Calculations on Cs₂InSb (P2₁/m) (uniaxially strained by -1% along [010]) with AM05 (remark: doubtful) yield an electron effective mass m* of 0.58 m₀.
With r²SCAN, we obtain for NiRhAl₂ (Imm2) a formation enthalpy of -0.7 eV per atom.
With GGA-PBEsol, we obtain for TaNbRu₂Co₂ (Imm2) a formation enthalpy of -0.1 eV per atom.
With PET-MAD-S 1.6 (machine-learned potential), we obtain for Hf₂RhCu₃ (P4mm) (remark: without LO-TO splitting) a highest Γ-point phonon frequency of 197 1/cm.